Simulation summary

Task: estimate the PBE0-1/3 result for Ge_Bi (site 2 of 2) in BiY3O6 (space group R-3, no. 148) (1/4 substitution) (remark: doubtful).
Answer: calculated widest gap near the Fermi level 2.509 eV

Task: estimate the MS-PBEl result for neutral antisite vanadium on the silicon sublattice (next to 2 Hf, 2 Si and 4 Ti) in VTi2HfSi8 (space group P1, no. 1) (36-atom simulation cell, with respect to the elemental phases) (remark: doubtful: it includes the strain energy of another functional's geometry).
Answer: defect formation energy 0.79 eV

Q: What does r2SCAN give for the (110) surface of NbRhCoGa (space group F-43m) (4.3 Å film)?
A: The work function is 4.38 eV.

Q: What does LDA give for the HgRb2GeSe4(100) surface (space group I-4, no. 82) (film thickness 3.9 Å)?
A: The ionization potential is 5.37 eV.

Q: What does HSE06 give for Sb substituting for P (next to 4 In) in In3Ga4P4As3 (space group R3m) (1 in 12) (remark: doubtful: it includes the strain energy of another functional's geometry)?
A: The substitution energy is 0.80 eV.

Task: estimate the LDA result for a (100)-oriented surface of chromium diphosphide (CrP2) (space group C2/m, no. 12) (film thickness 10.6 Å).
Answer: density of states within about 0.2 eV of the Fermi level 0.490 states/eV per atom

Q: What does HSE06 give for V_Ta^0 (next to 2 Ti) in Pt2Ta5Ti (space group P-4m2, no. 115) (32-atom simulation cell, with respect to the elemental phases) (remark: doubtful: it includes the strain energy of another functional's geometry)?
A: The defect formation energy is 2.98 eV.

Q: What does HSE06 give for Al_Zn (site 2 of 3) in Zn3Mg3S4Se2 (space group P3m1, no. 156) (1/12 substitution) (remark: doubtful)?
A: The net spin moment of the cell is 0.000 μB and the largest spin moment on one atom is 0.000 μB.

Q: What does r2SCAN give for Se_Te in kotulskite (palladium monotelluride) (space group P6_3/mmc, no. 194) (1/16 substitution)?
A: The lattice constant a is 4.163 Å, the lattice constant c is 5.741 Å, the mean distance from the doped site to its 6 nearest neighbours is 2.766 Å and the change in volume per atom is -0.918 %.

Task: estimate the PBEsol result for the Al4Ni2PtRu(110) surface (space group P4mm, no. 99) (film thickness 8.5 Å).
Answer: surface energy 1.77 J/m²

Task: estimate the LDA result for a sheet of W2S3Se (space group Cm) (2 layers) (remark: doubtful).
Answer: ionization potential 5.83 eV

Q: What does r2SCAN+D3(BJ)-ATM give for the (010) surface of SnO (space group P212121) (5.4 Å film)?
A: The calculated smallest direct gap is 2.493 eV.
In experiments on bulk SnO (P4/nmm), the smallest direct gap is 2.27 eV.

Task: estimate the LDA result for a sheet of PbAt2 (space group R-3m) (1 layer).
Answer: calculated band gap 1.94 eV

Q: What does PBEsol give for V_Ga^0 in Ga2CoMn (space group P4/mmm, no. 123) (supercell of 32 atoms) (remark: doubtful)?
A: The net spin moment of the cell is 19.12 μB.

Task: estimate the PET-OMat-S (machine-learned potential) result for Nb3TaB4 (space group Pm-3m, no. 221).
Answer: transverse speed of sound in a polycrystal 3.938 km/s and elastic Debye temperature 564.3 K

Q: What does v2-sregTM give for Co substituting for Ta in Ta2GaC MAX phase (space group P63/mmc) (1 in 16)?
A: The density of states within about 0.4 eV of the Fermi level is 0.393 states/eV per atom.